DFT results

- PtSe2 monolayer capped by SnSSe (S-Sn-Se from the bottom), with the cap layer shifted 5/6 of the long in-plane cell diagonal from AbC CaB stacking, sites lettered from the bottom, anions in capitals, strained to a common lattice, AbC AbC is at 1/3: r2SCAN+rVV10 (remark: not checked against measurements) energy difference ΔE from the AbC AbC configuration 59.79 meV per unit cell, d_int (distance between the layers' facing atomic planes) 3.485 Å, potential step ΔV (upper minus lower vacuum) 337.2 mV
- SnSSe over HfSe2 (S, Sn and Se planes from the bottom up) at the AbC AbC/AbC BcA midpoint stacking, sites lettered from the bottom, anions in capitals, strained to a common lattice: r2SCAN+rVV10 (remark: not checked against measurements) energy difference ΔE from the AbC AbC configuration 23.61 meV per unit cell, d_int (distance between the layers' facing atomic planes) 3.210 Å, potential step ΔV (upper minus lower vacuum) 258.2 mV
- parallel bilayer of MgI2 in AbC CaB stacking, sites lettered from the bottom, anions in capitals: HSE06-D3(BJ) on r2SCAN+rVV10 geometries (remark: not checked against measurements; sensitive to the layer spacing, which this method didn't relax) energy difference ΔE from the AbC AbC configuration 96.41 meV per unit cell